Co replacing Pt at the coherent twin interface with (111) twin plane in platinum [Fm-3m] was studied in r2SCAN meta-GGA (remark: this method missed its lab check; an electronic state is unsure), where its Δγ per 1% of sites (dilute random solution estimate) equals 1.2 mJ/m².